{"formula": "MgPbSeTe", "sg": "P2/m", "xc": "HSE06 hybrid DFT", "calculated band gap [eV]": 0.69}
{"formula": "Ni2MnRhSe8", "sg": "C2/m", "xc": "DFT (PBEsol)", "remark": "not the ground state", "net magnetic moment [μB per atom]": 0.23}
{"formula": "Co5FeNi6", "sg": "Immm", "xc": "DFT (PBEsol)", "calculated band gap [eV]": 0.00}
{"formula": "B6Bi", "sg": "R-3m", "xc": "PET-OMAD-S (machine-learned potential)", "shear modulus (Hill average) [GPa]": 113.3, "Young's modulus (Hill average) [GPa]": 272.3, "elastic constant C11 [GPa]": 330.9, "elastic constant C12 [GPa]": 125.8, "elastic constant C13 [GPa]": 38.55, "elastic constant C33 [GPa]": 313.6}
{"formula": "Mn2LaBaS5", "sg": "P4/mmm", "case": "+1.5% biaxial strain in (001), no Poisson relaxation", "xc": "OFR2", "net magnetic moment [μB per atom]": 0.99}
{"formula": "MoPt4Se10", "sg": "C2/m", "xc": "PBEsol+DMFT", "largest lasting moment of a d shell in the paramagnet [μB]": 1.949, "largest instantaneous moment of a d shell [μB]": 2.494}
{"formula": "Al4InNAs4", "sg": "Imm2", "xc": "r2SCAN meta-GGA", "mean electron effective mass [electron masses]": 0.13}
{"formula": "Li12As2BiP", "sg": "Imm2", "case": "-3.6% uniaxial strain along [010]", "xc": "DFT (PBEsol)", "calculated band gap [eV]": 0.34}